DFT results

compound & symmetry & functional & result \\
\hline
LiBaTeF & P4/nmm, No. 129 & HSE & volume 24.7 Å³ per atom \\
TaWB2 (210) surface & P2_1/m, No. 11 & the study of adsorption in BEEF-vdW (on RPBE's structures) & spread of the adsorption energy of N over BEEF-vdW's ensemble 0.18 eV \\